DFT results

| Compound | System | Functional | Remark | C_Q(¹⁷O) [MHz] |
|---|---|---|---|---|
| glassy InGaZnO₄ | O atom (bonded to 2 In, 1 Ga and 1 Zn; 3.34 Å from the defect) at interstitial H (charge +1; as a hydroxyl; nearest metals Zn at 2.5 Å, Zn at 2.5 Å, In at 2.6 Å, In at 2.8 Å and In at 3.1 Å) | LAK on r2SCAN geometries | such values missed their lab check; a learned potential made the glass; includes a lasting rearrangement of the glass | 1.75 |